Simulation summary

gaseous Y(allyl)3⁺, doublet, cation of: tris(allyl)yttrium by ωB97X-D3(BJ) -> Y Hirshfeld charge 0.66 e, least positive Hirshfeld charge on one allyl ligand -0.04 e, most positive Hirshfeld charge on one allyl ligand 0.42 e, Hirshfeld spin population on the Y atom 0.08, lowest Hirshfeld spin population on one allyl ligand 0.01, highest Hirshfeld spin population on one allyl ligand 0.89